Calculated properties

At the hybrid DFT (HSE06) level, intermetallic PtRu8 (No. 139) shows an average DOS within approximately ±0.2 eV of the Fermi level of 0.845 states/eV per atom.

According to DFT-PBEsol, intermetallic Ba4PtPd (No. 12) has an enthalpy of formation of -0.5 eV atom⁻¹.

According to r²SCAN+D3(BJ), C4Te6 (No. 14) has a conduction-band effective mass of 0.65 mₑ.

At the r²SCAN+SOC level, the lead ruthenium tantalum oxide Pb2RuTaO6 (No. 123) (external pressure of 5 GPa) shows an average DOS within approximately ±0.2 eV of the Fermi level of 0.210 states/eV per atom, a largest local spin magnetic moment μ_spin of 0.769 μB and a maximum magnitude of the site-projected orbital moment of 0.029 μB.

At the SCAN level, intermetallic Au2Pb (No. 225) shows an average DOS within approximately ±0.2 eV of the Fermi level of 0.403 states/eV per atom and an average Fermi velocity of 9.700 10⁵ m/s.

According to DFT (r2SCAN), the silver titanium tin sulfide AgTiSnS4 (No. 74) has a maximum first-shell Ag–neighbour separation r_max of 2.523 Å.

According to WC, Ag2CdSiSSe3 (No. 8) has a V/N of 24 Å^3/atom.

At the optB88-vdW level, C6H6O4 (No. 4) (external pressure of 2 GPa) shows a calculated E_gap of 3.2 eV.